Simulation summary

ZrGe3Si2N8 (space group No. 166); DFT-r2SCAN (remark: doubtful); hole effective mass m_h* harmonically averaged over directions: 0.960 m_0
ordered Mg1.5Zn0.5GeO3 (space group No. 6); rVV10; hole effective mass m_h* harmonically averaged over directions: 2.378 m_0
ordered Cs0.5K1.5S (space group No. 115); DFT-r2SCAN; hole effective mass m_h* harmonically averaged over directions: 2.294 m_0
CaSnO2S (space group No. 99); DFT (LDA) (remark: doubtful); hole effective mass m_h* harmonically averaged over directions: 1.138 m_0
Cd2ZnSeTe2 (space group No. 8); DFT-PBEsol; hole effective mass m_h* harmonically averaged over directions: 0.148 m_0; VRH shear modulus G: 17.43 GPa; Young's modulus (Voigt–Reuss–Hill average): 46.60 GPa; Voigt-Reuss-Hill Poisson ratio ν_VRH: 0.337; isotropic aggregate V_P: 3.499 km s⁻¹
ordered CdS0.25Se0.5Te0.25 (space group No. 25); TASK; hole effective mass m_h* harmonically averaged over directions: 0.366 m_0
CdHgZn4S2Te4 (space group No. 21); DFT-PBEsol; hole effective mass m_h* harmonically averaged over directions: 0.134 m_0; VRH shear modulus G: 20.71 GPa; Young's modulus (Voigt–Reuss–Hill average): 55.05 GPa; maximum phonon frequency at Γ (simulation cell): 253.3 cm-1; mixing energy relative to CdZn2STe2 and HgZn2STe2 in the I-4m2 structure: 0.004 meV per atom; Voigt-Reuss-Hill Poisson ratio ν_VRH: 0.329
AlPbO3 (space group No. 162); DFT (LDA); hole effective mass m_h* harmonically averaged over directions: 0.274 m_0
ordered Cd0.5Mg0.5S0.75Se0.25 (space group No. 25); mBJ (remark: doubtful); hole effective mass m_h* harmonically averaged over directions: 0.975 m_0
Cs3RbPd2Te3Se (space group P1); DFT-PBEsol; hole effective mass m_h* harmonically averaged over directions: 0.770 m_0; maximum phonon frequency at Γ (simulation cell): 209.4 cm-1; mixing energy relative to Cs3RbPd2Te4 and Cs3RbPd2Se4 in the C2 structure: 7.666 meV per atom
Al4NP3 (space group R3m); DFT-PBEsol; hole effective mass m_h* harmonically averaged over directions: 0.352 m_0; VRH shear modulus G: 44.12 GPa; Young's modulus (Voigt–Reuss–Hill average): 115.0 GPa; C11: 152.4 GPa; C12: 69.13 GPa
Cs4RbCuO2Te (space group P4/mmm); DFT (LDA) (remark: doubtful); hole effective mass m_h* harmonically averaged over directions: 2.080 m_0
Al2NP (space group No. 26); DFT-PBEsol; hole effective mass m_h* harmonically averaged over directions: 0.439 m_0; VRH shear modulus G: 64.12 GPa; Young's modulus (Voigt–Reuss–Hill average): 164.8 GPa; Voigt-Reuss-Hill Poisson ratio ν_VRH: 0.285; hardness (Vickers, empirical estimate): 9.681 GPa
ordered Mg0.25Zn0.25Hg0.5S (space group No. 8); DFT (LDA); hole effective mass m_h* harmonically averaged over directions: 0.223 m_0
Cs2TeO4 (space group No. 139); TASK; hole effective mass m_h* harmonically averaged over directions: 1.792 m_0
TiSiO4 (space group No. 119); DFT-PBEsol (remark: doubtful); hole effective mass m_h* harmonically averaged over directions: 4.005 m_0
Na5BrI4 (space group I4/mmm); PBEsol+D3(BJ); hole effective mass m_h* harmonically averaged over directions: 0.833 m_0
In2TeS4 (space group No. 87); EV93; hole effective mass m_h* harmonically averaged over directions: 2.590 m_0
BaMoO4 (space group No. 141); r²SCAN+rVV10 (remark: doubtful); hole effective mass m_h* harmonically averaged over directions: 2.635 m_0
Rb4IBr3F4 (space group No. 38); AM05; hole effective mass m_h* harmonically averaged over directions: 2.090 m_0
Ba2Sb2S5 (space group No. 14); DFT (LDA); hole effective mass m_h* harmonically averaged over directions: 0.692 m_0
KGaC2O6 (space group No. 148); DFT-r2SCAN (remark: doubtful); hole effective mass m_h* harmonically averaged over directions: 4.231 m_0
As2SO6 (space group No. 15); DFT-HSE06 (remark: doubtful); hole effective mass m_h* harmonically averaged over directions: 1.874 m_0
Li2CaMgCl6 (space group No. 146); DFT-PBEsol; hole effective mass m_h* harmonically averaged over directions: 1.206 m_0; VRH shear modulus G: 15.90 GPa; Young's modulus (Voigt–Reuss–Hill average): 41.10 GPa; C11: 53.24 GPa; C12: 22.99 GPa; C13: 22.33 GPa
ordered Na2AgP0.5Sb0.5 (space group No. 38); DFT (LDA); hole effective mass m_h* harmonically averaged over directions: 0.389 m_0
CsLi2Sb (space group No. 59); DFT-PBEsol (remark: doubtful); hole effective mass m_h* harmonically averaged over directions: 0.357 m_0
MgTiIrTl (space group No. 216); DFT-PBEsol; hole effective mass m_h* harmonically averaged over directions: 0.626 m_0; VRH shear modulus G: 18.93 GPa; Young's modulus (Voigt–Reuss–Hill average): 54.41 GPa; C11: 147.0 GPa; C12: 141.5 GPa
Mg2PdO4 (space group No. 65); DFT-PBEsol; hole effective mass m_h* harmonically averaged over directions: 1.885 m_0; VRH shear modulus G: 72.25 GPa; Young's modulus (Voigt–Reuss–Hill average): 179.5 GPa; Voigt-Reuss-Hill Poisson ratio ν_VRH: 0.242; isotropic aggregate V_P: 6.673 km s⁻¹
CaMg3C8 (space group No. 71); AM05; hole effective mass m_h* harmonically averaged over directions: 1.378 m_0
K2Na4BiAs (space group Pmm2); DFT-HSE06 (remark: doubtful: the gap is so narrow that the bands may be inverted); hole effective mass m_h* harmonically averaged over directions: 0.160 m_0
ZnSiO3 (space group R3c); r²SCAN+D3(BJ)-ATM; hole effective mass m_h* harmonically averaged over directions: 1.982 m_0; maximum phonon frequency at Γ (simulation cell): 849.3 cm-1
ScIn2N3 (space group No. 164); DFT-r2SCAN; hole effective mass m_h* harmonically averaged over directions: 0.429 m_0